Simulation summary

When Ta2W2S3Se5 (#8) is calculated with r²SCAN+D3(BJ), the formation enthalpy is -0.89 eV/atom.
We ran DFT (PBEsol) on Sc5Ti3As8 (Cm) and found that its formation enthalpy is -1.20 eV/atom.
We ran HSE06 hybrid DFT on HfPdAgIn (#216) (remark: doubtful: it includes the strain energy of another functional's geometry) and found that its formation enthalpy is -0.48 eV/atom.
We ran r2SCAN meta-GGA on MgNi6Ga8 (#148) and found that its formation enthalpy is -0.40 eV/atom.
We ran DFT (PBEsol) on ZrIrPtZn (#119) and found that its formation enthalpy is -0.79 eV/atom.
We ran r2SCAN meta-GGA on Ta2IrAl3 (P63/mmc) and found that its formation enthalpy is -0.66 eV/atom.
We ran AM05 on Pd5Al2 (#15) (remark: doubtful: it includes the strain energy of another functional's geometry) and found that its formation enthalpy is -0.65 eV/atom.
We ran optB86b-vdW on TaNbSnTe6 (#8) (remark: doubtful: it includes the strain energy of another functional's geometry) and found that its formation enthalpy is -0.30 eV/atom.
When CaMg2Cu4 (I4/mcm) is calculated with r2SCAN meta-GGA, the formation enthalpy is -0.08 eV/atom.
We ran HSE06 hybrid DFT on breyite (CaSiO3) (#2) and found that its formation enthalpy is -3.12 eV/atom. As measured, it has a formation enthalpy of -1635 kJ/mol (triclinic).
When Sr4MnRe3Si4 (I-42m) is calculated with HSE06 hybrid DFT (remark: not the ground state), the formation enthalpy is -0.26 eV/atom.
When HfNbWC3 (#156) is calculated with r2SCAN meta-GGA, the formation enthalpy is -0.58 eV/atom.
When PuTe2 (#129) is calculated with PET-OMat-S (machine-learned potential), the formation enthalpy is -0.99 eV/atom.
We ran DFT (PBEsol) on Hf6CO2 (#162) and found that its formation enthalpy is -1.42 eV/atom.
We ran DFT (PBEsol) on Hf4Fe4Ir2Rh2AlIn3 (#42) and found that its formation enthalpy is -0.50 eV/atom.
We ran PET-OMAD-S (machine-learned potential) on Ga2In2B2AsSb5 (Pmm2) and found that its formation enthalpy is 0.13 eV/atom.